second intermediate in Ga–As bond cleavage of Ga(OH)2(H2O)-AsH2 (GaAs cluster model) by HF in water, 3 further explicit waters, etchant at 1 mol/L, a path on which the metal first binds the new group; at this point: with the bond whole and a new group other than water on the metal
functional: ωB97M-V/SMD//B3LYP-D4
Wiberg bond index (WBI) for the Ga-As bond to the departing group: 0.41
IAO-derived partial atomic charge on the As being displaced: 0.28 e